Within r2SCAN, YFeRuGe2 (I-4m2) is found to have a total magnetic moment per atom of 0.00 μB/atom.

the rubidium cobalt platinum sulfide Rb$_{2}$CoPt$_{2}$S$_{4}$ (#12) was studied in r2SCAN+rVV10, where its total magnetic moment per atom equals 0.00 μB/atom.

the zirconium tungsten oxide ZrWO$_{4}$ (#141) was studied in r2SCAN+U, where its total magnetic moment per atom equals 0.33 μB/atom.

Within r2SCAN, the neptunium americium oxide NpAm$_{6}$O$_{12}$ (#148) is found to have a total magnetic moment per atom of 1.95 μB/atom.

Al$_{6}$Am$_{4}$O$_{12}$Te (#217) was studied in r2SCAN, where its total magnetic moment per atom equals 1.22 μB/atom.

the lanthanum chromium tantalum nitride La$_{2}$CrTaN$_{5}$ (#4) was studied in r2SCAN, where its total magnetic moment per atom equals 0.00 μB/atom.

Within r2SCAN, intermetallic Ti$_{4}$VPd (#12) is found to have a total magnetic moment per atom of 0.00 μB/atom.

Within r2SCAN+U+rVV10, MnSO4·4H2O (P21/c) is found to have a total magnetic moment per atom of 0.00 μB/atom.